formula, system, functional, remark, mean abs(C_Q) for ²H over 8 sites [MHz], "unsigned quadrupolar coupling C_Q of the ²H nucleus, lowest value among 8 sites [MHz]", "²H quadrupole coupling e²qQ/h (C_Q), largest magnitude among 8 sites [MHz]", "²H NQCC (C_Q) magnitude scatter (1σ, N = 8 sites) [MHz]"
amorphous Ga-Zn oxide (Ga:Zn = 5:1), H on metal at interstitial H (charge -1), DFT (r2SCAN), "such values missed their lab check, which had only other elements; a learned potential made the glass; some sites include a lasting rearrangement of the glass; most sites probably have a lower form", 0.073, 0.038, 0.115, 0.023